NH2 adsorption on clean Ia-3 Y2O3(111) (coverage 0.52 per nm², intact) was studied in ωB97M-V//r2SCAN+rVV10 (remark: not checked against measurements), where its E_slab+ads − E_slab − E_ads,free equals -1.01 eV. C2H3O2S(1−) (solvent: water) (singlet, protonated at thiol S; ligand, in any protonation state: thioglycolate) was studied in ωB97M-V/SMD//B3LYP-D4 with 12 explicit outer waters, where its average summed intrinsic atomic orbital charge of the outer-sphere waters equals -0.35 e. Within a collision-limit estimate on CCSD(T)//PBE0-D3(BJ) with Lindemann falloff, the gas-phase reaction BH2OCH(CH2N(CH3)2)(CH3) → BH2OCH(CH2NCH3)(CH3) + CH3 (remark: not checked against measurements) is found to have a lg(k_upper / s⁻¹) at 300 °C, 100 Pa of N2 of -8.5. I41/amd TiO2 (anatase) as a freestanding (110) slab 6 cation layers thick (bare) was studied in HSE06 on r2SCAN+rVV10 geometries (remark: not checked against measurements), where its surface energy γ (mean of both faces) equals 1.2 J m-2 and its size of the vacuum-level shift from one face to the other equals 0.00 eV. antipolar orthorhombic Pbca Hf0.5Zr0.5O2 with 1.56% uncompensated O vacancies on the O sites (stress-free, one quasi-random Hf16Zr16O63 cell) was studied in DFT (LDA) (remark: not checked against measurements), where its E − E_Pca2_1 equals -17.6 meV per formula unit. Within r2SCAN+rVV10, adsorbed Mo(CO)6 on bare Ir(111) (coverage 0.98 per nm², intact) (remark: at best metastable, as a reacted form is lower in r2SCAN+rVV10) is found to have a slab deformation energy of 0.97 eV, a deformation energy of the adsorbate of 2.93 eV, an adsorbate-surface interaction energy E_int at the adsorbed geometry of -7.30 eV and a non-local dispersion part of the adsorption energy of -0.99 eV. an isolated system of one neutral chlorine atom and one neutral lutetium atom (lowest electronic state found, spin-unrestricted) was studied in scalar-relativistic r2SCAN, where its expectation value of the S² operator with the atoms 0.7 Å apart equals 0.00, its expectation value of the S² operator with the atoms 0.8 Å apart equals 0.00, its expectation value of the S² operator with the atoms 0.9 Å apart equals 2.00, its expectation value of the S² operator with the atoms 1 Å apart equals 1.01, its expectation value of the S² operator with the atoms 1.1 Å apart equals 2.43 and its expectation value of the S² operator with the atoms 1.2 Å apart equals 2.01. Within r2SCAN+rVV10, anatase TiO2 with 1 Lu for Ti and 1 F for O in 8 formula units (lowest arrangement found, stress-free, space group Cmm2) (remark: not checked against measurements) is found to have an average bond length d_av of Ti of 1.937 Å, a shortest Ti–X bond (X = any bonded atom) of 1.859 Å, an ECoN(Ti) of 5.8, a largest titanium shift from the ideal position of 0.26 Å, an average bond length d_av of Lu of 2.161 Å and a shortest Lu–X bond (X = any bonded atom) of 2.080 Å. (1-ethyl-1,4-cyclohexadiene)(ethylbenzene)ruthenium adsorbed on bare TiN(100) (1.16 nm² cell) was studied in RPBE//r2SCAN+rVV10 (remark: not checked against measurements; a lower, reacted state exists; crowded by its periodic images), where its adsorption energy of the intact molecule, negative when bound equals 0.60 eV. the Ge–N bond-breaking step in wet etching of surface-oxidized germanium nitride by aqueous H2O2 (Ge(OH)3-NHGe(OH)3 cluster, no O–O scission) (3 further explicit waters, etchant at 1 mol/L, associative path) was studied in PBE0-D3(BJ)/SMD//B3LYP-D4 (remark: this method missed its lab check; in ωB97M-V/SMD it lies below a neighboring minimum, so is no barrier from that side), where its free energy of TS1 (Ge–O formation with H transfer) relative to the isolated reactants at 25 °C equals 42.3 kJ mol⁻¹. Within r2SCAN+rVV10, one Ag adatom on H-terminated Ru(0001) with H in every fcc hollow is found to have a shortest distance to an H atom at the transition state of the lowest-barrier hop of 1.90 Å, a height above the topmost atom of the clean surface at the saddle point of the lowest-barrier hop of 1.32 Å, a q_Bader(TS), lowest-barrier hop of 0.29 e and a size of the adatom's Hirshfeld spin moment at the activated state of the easiest hop of 0.00 μ_B. The band of the antisymmetric C-H stretch of CH3 bonded to Al and Si (one mode per cell) at the reacting site after the step SiMe3(NMe2) → SiMe3* + NMe2* on bare AlN(10-10) (0.9 nm² cell) was studied in r2SCAN+rVV10 (remark: not checked against measurements; the product may have lower forms), where its infrared band strength per cell for out-of-plane polarisation equals 0.1 km/mol. gaseous tBuI (name: tert-butyl iodide) was studied in B2GP-PLYP-D3(BJ)//ωB97X-D3(BJ), where its ionisation energy (vertical) equals 8.94 eV and its adiabatic ionization energy equals 8.77 eV. Within transition-state theory on RPBE with r2SCAN+rVV10's prefactor, a single adatom of Cu on W(110) with one quarter of its top-layer sites taken by Zr (remark: not checked against measurements; the added element's arrangement is assumed) is found to have an adatom hop rate per path along the easy diffusion direction at 25 °C of 54 s⁻¹, an adatom hop rate per path along the easy diffusion direction at 100 °C of 8100 s⁻¹, an adatom hop rate per path along the easy diffusion direction at 250 °C of 2.4e+06 s⁻¹ and an adatom hop rate per path along the easy diffusion direction at 400 °C of 5.7e+07 s⁻¹. Within r2SCAN-D4//ωB97X-D3(BJ), the gas-phase dissociative ionization e⁻ + MoCp(CO)2(NO) → MoCp(CO)2⁺ + NO + 2 e⁻ (remark: not checked against measurements; a ground state's spin is unsure) is found to have a reaction threshold energy from thermochemistry at 0 K of 10.80 eV. Within r2SCAN+rVV10, the etch reaction CuO(s) + 2 Hhfac(g) → Cu(hfac)2(g) + H2O(g) of CuO (bulk) in P21/c (remark: r2SCAN+rVV10 distorts this crystal's cell) is found to have an overall reaction energy per removed atom of -0.05 eV. Within DFT-HSE06, wurtzite Al0.75Sc0.25N with 4.17% La on the cation sublattice (stress-free, one quasi-random Al34Sc12La2N48 cell) is found to have a longitudinal acoustic velocity along c (open circuit) of 8.94 km/s. The etch step (*O)SiF3 + CH2F2(g) → *OCH2F + SiF4(g) (CH2F2 breaking the last Si-O back bond; once the site has reacted with 2 HF) on amorphous SiO2 with a surface OH concentration of 4.1 × 10¹⁴ cm⁻² (at the Si that starts bonded to F at 1.56, F at 1.57, F at 1.57 and O at 1.60 Å, whose 1.60 Å bond breaks, 1.45 nm² cell) was studied in HSE06-D3(BJ)//r2SCAN+rVV10 with a ωB97M-V cluster correction (remark: not checked against measurements; a better way to the gas may need less; one patch of a glass that a learned potential made; one site of one small amorphous model; the surface is metastable, as it has a lower form), where its desorption energy of the gas-phase product equals 0.36 eV. Within scalar-relativistic Hartree-Fock, an isolated system of one neutral titanium atom and one neutral tungsten atom (lowest electronic state found, spin-unrestricted) (remark: unlike r2SCAN's) is found to have a N↑ − N↓ at 1.3 Å separation of 2, a N↑ − N↓ at 1.4 Å separation of 2 and a N↑ − N↓ at 1.8 Å separation of 2. The reaction O-H* + O-Hf(NMe2)3* → (O)2Hf(NMe2)2* + HNMe2 (later ligand exchange; following O-H* + Hf(NMe2)4 → O-Hf(NMe2)3* + HNMe2; the grafted Hf is bonded to two O of the surface) on hydroxylated monoclinic-phase HfO2 (-111), OH site density 2.3 per nm² terminal plus 2.3 per nm² bridging (1.31 nm² cell) was studied in r2SCAN+rVV10, where its transition-state interatomic distance of the H–N bond made in the reaction equals 1.35 Å, its d(O–H) at the TS (bond cleaved) equals 1.20 Å, its R(Hf-N) in the transition-state geometry, shorter of the two bonds broken equals 2.20 Å, its TS bond length of the longer of the two Hf–N bonds that are cleaved equals 3.67 Å and its lower limit of the transition-state imaginary frequency equals 899 1/cm. Within PBE0-D3(BJ), the gas-phase reaction ZrCl3(NHMe) → ZrCl3 + NHMe (remark: not checked against measurements) is found to have a bond dissociation energy at 298 K (as an enthalpy) of 383.1 kJ mol⁻¹ and a ΔS of reaction at T = 298 K and p = 1 bar of 164 J/(mol K). Within optB88-vdW//r2SCAN+rVV10, the reaction N-H* + Hf(NMe2)4 → N-Hf(NMe2)3* + HNMe2 (Hf(NMe2)4 = tetrakis(dimethylamido)hafnium) on a-Si3N4 surface at coverages of 4.3 nm⁻² for F and 4.3 nm⁻² for NH (1.16 nm² cell) (remark: not checked against measurements; its edge-sharing tetrahedra may be unusually reactive; one patch of a glass that a learned potential made; the slab has a lower form) is found to have a final-state energy with products adsorbed, relative to reactants at infinite separation of -1.93 eV, a reaction energy between isolated reactants and isolated products of -1.01 eV and a by-product desorption energy of 0.93 eV. A free-standing 0.66 nm diameter [110] nanowire of NbP in I41md (10 atoms per repeat, as Nb5P5) was studied in DFT-r2SCAN (remark: not checked against measurements; partly reconstructed from the ideal cut), where its formation energy per atom relative to the parent bulk crystal at 0 K equals 0.954 eV per atom and its (E − E_bulk)/A at 0 K (A the nominal surface area) equals 1.56 J m-2. a RhAl(110)/FE-HfO2(001) (Pca2_1)/RhAl(110) junction at zero bias (short circuit) (8 cation planes thick, CsCl-type RhAl strained to fit the film, abrupt single-domain model, polarization counted from cubic fluorite) was studied in HSE06 band edges on the r2SCAN+rVV10 line-up (remark: this method missed its lab check), where its n-type Schottky barrier with polarisation pointing away from the interface equals 2.47 eV, its Φ_n (P pointing toward the interface) equals 2.85 eV, its p-type SBH (polarization away from the interface) equals 3.70 eV and its E_F − E_V at the interface that the polarisation points towards equals 3.32 eV. Within harmonic transition-state theory on RPBE//rev-vdW-DF2, CCHCHCHCCHC* dissociation into CHCCHCHCHC* and C* on Rh(211) is found to have a decadic logarithm of the forward rate coefficient in s⁻¹ at 200 °C of 0.1, a decadic logarithm of the forward rate coefficient in s⁻¹ at 300 °C of 2.4, a decadic logarithm of the forward rate coefficient in s⁻¹ at 400 °C of 4.0 and a log10 of the reverse reaction rate per site in s⁻¹ at unit coverages and 300 °C of -1.5. a bilayer heterojunction with a MoS2 top layer and a polar CuInP2S6 bottom layer (2×2 on 1×1 cells, the polar layer strained to fit, the polar layer's dipole towards MoS2, which lies on its side with the Cu) was studied in optB86b-vdW (remark: not checked against measurements), where its interlayer E_bind equals 21.00 meV/Å^2, its vdW gap d_vdW (atomic plane to atomic plane) equals 3.240 Å and its V(top vacuum) − V(bottom vacuum) equals 0.369 V. An H atom (neighbours Ga at 1.90 Å (which has 4 O), In at 2.01 Å (6 O); nearest O at 2.42 and 2.50 Å) at interstitial H (charge -1; as H on metal; nearest metals Ga at 1.9 Å, In at 2.0 Å, Zn at 2.5 Å, In at 3.0 Å and In at 3.1 Å) in amorphous In-Ga-Zn oxide (In:Ga:Zn = 2:1:1) was studied in HSE06 on r2SCAN geometries (remark: such values missed their lab check, which had only other elements; a learned potential made the glass; usually not the lowest form at this charge), where its C_Q(²H) equals 0.032 MHz and its electric field gradient asymmetry parameter equals 0.69. Within DFT (LDA), cerium-doped tetragonal-phase ZrO2 (P42/nmc), doping level 18.8% of cation sites (stress-free, one quasi-random Zr26Ce6O64 cell) is found to have a shortest edge length of the pseudo-cubic unit cell of 5.098 Å, an intermediate pseudocubic lattice parameter of 5.101 Å and a largest pseudocubic lattice parameter of 5.145 Å. gaseous Zr(MeCp)Me⁻ (quartet, anion of: methyl(methylcyclopentadienyl)zirconium) was studied in ωB97X-D3(BJ) (remark: a ground state's spin is unsure), where its q_Hirshfeld(Zr) equals 0.01 e, its MeCp Hirshfeld charge equals -0.58 e, its charge on the methyl ligand from Hirshfeld population analysis equals -0.43 e, its Hirshfeld N_α − N_β for the Zr atom equals 2.30, its net spin on the CH₃C₅H₄ ligand in the Hirshfeld scheme equals 0.61 and its methyl Hirshfeld spin population equals 0.09. Within PBEsol on r2SCAN geometries, an N vacancy (in the electrode's outer plane; nearest its centre are O at 0.1 Å, Ti at 2.1 Å and Ti at 2.1 Å) in a stack of monoclinic ZrO2(010) sandwiched between TiN(001) electrodes with an excess of 5.5 O atoms/nm² (remark: atoms' shifts narrowly missed their lab check; one small model of the interface; includes a wider rearrangement of the stack; atoms move off their sites) is found to have an initial-state O 1s XPS shift produced by the defect at a single atomic site 0.1 Å from its center of 0.82 eV, a defect-induced chemical shift of the titanium 2p binding energy (initial state, one atom, lower-valued of 2 environments at 2.1 Å from the defect centre) of 0.02 eV, an initial-state Ti 2p core-electron binding energy shift (ΔCEBE) induced by the defect on one atom lying 2.1 Å from its centre, the higher in value of 2 classes at that radius of 0.08 eV, an initial-state Ti 2p XPS shift produced by the defect at a single atomic site 2.2 Å from its center of -0.46 eV, an initial-state Ti 2p XPS shift produced by the defect at a single atomic site 2.3 Å from its center of 0.09 eV and an initial-state Ti 2p XPS shift produced by the defect at a single atomic site 2.4 Å from its center of 0.26 eV. Within RPBE//rev-vdW-DF2, SiCl2 adsorbed on the Si-terminated CoSi2(111) surface (remark: the same calculation in rev-vdW-DF2 missed its lab check) is found to have a chemisorption or physisorption energy (negative if bound) of -1.60 eV and an E_form (ref. HCl(g), SiH4(g), H2(g)) of -1.68 eV. Within ωB97M-V//ωB97X-D3(BJ), the gas-phase dissociation ZrCl2(OiPr)⁺ → ZrCl2 + OiPr⁺ (rearranged) (remark: not checked against measurements) is found to have a dissociation energy (T = 0 K) of 3.89 eV.